HSE03 predicts that hexagonal Br1 P1 Ru1 [No. 187] (at a pressure of 1.5 GPa) has a theoretical energy band gap of 0.00 eV. GGA-PBEsol predicts that monoclinic Ga1 In3 N6 Sc2 [No. 8] has a mean In-site bond distance (CN = 6) of 2.293 Å. LAK predicts that orthorhombic Ge1 Si3 Ti4 [No. 69] (under uniaxial strain of +1.2% in the [001] direction) has a density of states within about 0.2 eV of the Fermi energy of 0.550 states/eV per atom. GGA-PBE predicts that rhombohedral Al1 In4 N3 P2 [No. 160] has an atomic volume of 18.6 Å³ per atom.